CMo (No. 187), F at a vacancy trap on the C sublattice by r2SCAN+rVV10 on rescaled r2SCAN geometries (remark: not checked against measurements) -> log10 of the vacancies per host atom needed to trap half of the F (100 °C) -66.7, log10 of the vacancies per host atom needed to trap half of the F (400 °C) -37.0, log10 of the vacancies per host atom needed to trap half of the F (800 °C) -23.1